Simulation summary

Task: estimate the r2SCAN+rVV10 result for the band of the Hf-Cl stretch of Cl bonded to Hf (2 modes per cell) at the reacting site after the step O-HfCl3* + tBuOH → O-HfCl2(OtBu)* + HCl (earlier: HfCl4 binds at O-H and loses Cl as HCl) on α-cristobalite SiO2(101) with 4.9 single silanols per nm² (1.6 nm² cell) (remark: the product may have lower forms; less sure, as it couples to atoms that were held).
Answer: share of the named motion in the band 52 %